[MGGAC] rhombohedral Ru3PtAl4 (R-3m), Ru_Al (q = 0) center (8-fold site), 32-atom cell: near-Fermi-level density of states (DOS, window half-width ≈ 0.4 eV) = 0.407 states/eV per atom
[SG4] tetragonal Nb5MoSn2 (P-4m2), Va_Nb (q = 0) center (site 1 of 2), 32-atom cell: near-Fermi-level density of states (DOS, window half-width ≈ 0.4 eV) = 0.956 states/eV per atom
[HSE] orthorhombic Mn2Fe2PdNi (Amm2): near-Fermi-level density of states (DOS, window half-width ≈ 0.4 eV) = 0.345 states/eV per atom, spin polarization ratio near the Fermi energy = -44.13 %, largest on-site spin moment = 3.790 μ_B
[GGA-PBEsol] WMoPt2 (Pm), Ta substituting for Mo (next to 2 Mo, 8 Pt and 2 W), 1 in 8: near-Fermi-level density of states (DOS, window half-width ≈ 0.4 eV) = 0.771 states/eV per atom
[HSE] RuCu3Zn4 (P4/mmm): near-Fermi-level density of states (DOS, window half-width ≈ 0.4 eV) = 0.262 states/eV per atom
[rVV10] triclinic Ta3Re3S11Cl (P1), middle pair: near-Fermi-level density of states (DOS, window half-width ≈ 0.4 eV) = 0.297 states/eV per atom
[HSE] trigonal InAl5P4Sb2 (P3m1), Al_Sb (q = 0) center (next to 1 Al and 3 In), 48-atom cell: near-Fermi-level density of states (DOS, window half-width ≈ 0.4 eV) = 0.043 states/eV per atom
[r²SCAN] tetragonal CuCr2Te4 (I41/amd), Bi_Cu center, 1 in 4: near-Fermi-level density of states (DOS, window half-width ≈ 0.4 eV) = 0.288 states/eV per atom, spin polarization ratio near the Fermi energy = 30.51 %, net spin magnetization integrated over the cell = 22.72 μ_B, largest on-site spin moment = 3.280 μ_B
[GGA-PBEsol] trigonal FeCo3 (P-3m1), Ru_Fe center, 12.5% Ru: near-Fermi-level density of states (DOS, window half-width ≈ 0.4 eV) = 1.189 states/eV per atom, spin polarization ratio near the Fermi energy = -16.48 %, net spin magnetization integrated over the cell = 32.73 μ_B, largest on-site spin moment = 1.603 μ_B
[MS1] φ-AgIn2 (remark: doubtful): near-Fermi-level density of states (DOS, window half-width ≈ 0.4 eV) = 0.350 states/eV per atom
[LDA] trigonal Zr2Ta2Se7S (P-3m1), middle pair: near-Fermi-level density of states (DOS, window half-width ≈ 0.4 eV) = 0.391 states/eV per atom
[GGA-PBEsol] hexagonal BaPd2Cu3 (P6/mmm), Va_Cu (q = 0) center, 36-atom cell: near-Fermi-level density of states (DOS, window half-width ≈ 0.4 eV) = 0.324 states/eV per atom
[r²SCAN] cubic TaRhCu4 (F-43m), Pd_Cu center, 6.25% Pd: near-Fermi-level density of states (DOS, window half-width ≈ 0.4 eV) = 0.433 states/eV per atom
[r²SCAN+rVV10] monoclinic MoVW2Se8 (P2): near-Fermi-level density of states (DOS, window half-width ≈ 0.4 eV) = 0.354 states/eV per atom
[r²SCAN] tetragonal Ti2FePt (P4/mmm), Zr_Ti center, 1 in 16: near-Fermi-level density of states (DOS, window half-width ≈ 0.4 eV) = 0.794 states/eV per atom
[HISS] Zr2CuAs4 (P-4m2): near-Fermi-level density of states (DOS, window half-width ≈ 0.4 eV) = 0.170 states/eV per atom
[GGA-PBEsol] rhombohedral Mn3Fe4 (R3), Cu_Fe center (site 2 of 2), 1 in 20 (remark: doubtful): near-Fermi-level density of states (DOS, window half-width ≈ 0.4 eV) = 1.307 states/eV per atom, spin polarization ratio near the Fermi energy = 25.34 %, net spin magnetization integrated over the cell = 45.13 μ_B, largest on-site spin moment = 2.138 μ_B
[r²SCAN] CrRh5 (Cm): near-Fermi-level density of states (DOS, window half-width ≈ 0.4 eV) = 1.168 states/eV per atom
[r²SCAN] Fe6CoGe (P4/mmm): near-Fermi-level density of states (DOS, window half-width ≈ 0.4 eV) = 0.534 states/eV per atom, spin polarization ratio near the Fermi energy = -39.91 %, largest on-site spin moment = 2.799 μ_B
[GGA-PBEsol] triclinic Sn8Si7C (P1), Bi_Si center (site 7 of 7), 1 in 14: near-Fermi-level density of states (DOS, window half-width ≈ 0.4 eV) = 0.222 states/eV per atom
[GGA-PBEsol] tetragonal NbRh2Zn (I4/mmm), Rh_Nb (q = 0) center, 32-atom cell: near-Fermi-level density of states (DOS, window half-width ≈ 0.4 eV) = 0.454 states/eV per atom
[r²SCAN+D3(BJ)-ATM] tetragonal Ti5Se4 (I4/m), Na_Ti center (7-fold site), 6.67% Na: near-Fermi-level density of states (DOS, window half-width ≈ 0.4 eV) = 0.748 states/eV per atom
[LDA] HfTaS2Se2 (C2/m), Br substituting for S, 1 in 12: near-Fermi-level density of states (DOS, window half-width ≈ 0.4 eV) = 0.327 states/eV per atom
[r²SCAN] orthorhombic Y2AgZn4Al3 (C222), Co_Zn center (site 2 of 3), 1 in 12: near-Fermi-level density of states (DOS, window half-width ≈ 0.4 eV) = 0.451 states/eV per atom
[r²SCAN+SOC] rhombohedral Cu4BiP10 (R3m): near-Fermi-level density of states (DOS, window half-width ≈ 0.4 eV) = 0.149 states/eV per atom
[GGA-PBEsol] monoclinic LaAg6Al6 (C2/m), Va_Ag (q = 0) center (site 2 of 3), 26-atom cell: near-Fermi-level density of states (DOS, window half-width ≈ 0.4 eV) = 0.342 states/eV per atom
[HSE] tetragonal Ti2IrRh9 (P4/mmm), Va_Ir (q = 0) center, 48-atom cell: near-Fermi-level density of states (DOS, window half-width ≈ 0.4 eV) = 0.579 states/eV per atom
[GGA-PBEsol] BaMg2Si2 (I4/mmm), Y substituting for Ba, 1 in 5: near-Fermi-level density of states (DOS, window half-width ≈ 0.4 eV) = 0.398 states/eV per atom
[r²SCAN] hexagonal NbC (P63/mmc): near-Fermi-level density of states (DOS, window half-width ≈ 0.4 eV) = 0.371 states/eV per atom
[rMS-RPBEl] trigonal Ta2NbWC2 (P3m1): near-Fermi-level density of states (DOS, window half-width ≈ 0.4 eV) = 0.330 states/eV per atom
[r²SCAN] tetragonal Nb2RuB2 (P4/mnc), Ga_B center, 1 in 16: near-Fermi-level density of states (DOS, window half-width ≈ 0.4 eV) = 0.526 states/eV per atom
[HSE] monoclinic Ca3Mg2Ga (C2/m), Cd_Ga center, 1 in 6: near-Fermi-level density of states (DOS, window half-width ≈ 0.4 eV) = 0.583 states/eV per atom